DFT results

At the LDA level, Ni₂Co₃Fe₃ (space group P2/c, #13) (superlattice with 2/2 periodicity) shows a mean density of states in a window of roughly ±0.4 eV centred on EF of 1.380 states/eV per atom, a spin polarization ratio near the Fermi energy of -17.44 % and a highest spin moment of any atom of 2.327 μB.

According to rSCAN, KCs₅As₂ (space group P6̄m2, #187) has a mean density of states in a window of roughly ±0.4 eV centred on EF of 0.406 states/eV per atom.

At the MN15-L level, Sn₂Ir₂Mg (space group Pmmn, #59) (remark: doubtful: the run may have ended in a false, metastable or unconverged electronic or spin state) shows a mean density of states in a window of roughly ±0.4 eV centred on EF of 0.720 states/eV per atom.

At the r2SCAN level, NiCoCr₄B₄ (space group Pmmn, #59) (superlattice with 2/2 periodicity) shows a mean density of states in a window of roughly ±0.4 eV centred on EF of 0.650 states/eV per atom.

According to r2SCAN+rVV10, Cr₂WReTa₄ (space group Pmm2, #25) has a mean density of states in a window of roughly ±0.4 eV centred on EF of 0.716 states/eV per atom.

According to PBEsol, Cu₃Pt (space group I4/mmm, #139) has a mean density of states in a window of roughly ±0.4 eV centred on EF of 0.325 states/eV per atom.

According to SCAN+rVV10, Ni6SiGe (space group R-3m) (2 + 2 superlattice) has a mean density of states in a window of roughly ±0.4 eV centred on EF of 0.619 states/eV per atom.

According to PBEsol, Ni₄Ru₃Co₃Y₂ (space group P6/mmm, #191) (superlattice with 1/1 periodicity) (remark: doubtful) has a mean density of states in a window of roughly ±0.4 eV centred on EF of 1.247 states/eV per atom.

According to PBEsol, IrFeRh₆ (space group P3̄m1, #164) (superlattice with 2/2 periodicity) has a mean density of states in a window of roughly ±0.4 eV centred on EF of 1.276 states/eV per atom, a spin polarization ratio near the Fermi energy of 10.62 % and a highest spin moment of any atom of 3.010 μB.

According to vdW-DF-C09, Cr4Fe2AlGa (space group Pmmm) (1 + 1 superlattice) has a mean density of states in a window of roughly ±0.4 eV centred on EF of 0.822 states/eV per atom.

According to WC, In₄RhCo (space group Pmmm, #47) (superlattice with 1/1 periodicity) has a mean density of states in a window of roughly ±0.4 eV centred on EF of 0.599 states/eV per atom.

According to PBEsol, AlB2-type YSi₂ has a mean density of states in a window of roughly ±0.4 eV centred on EF of 0.520 states/eV per atom.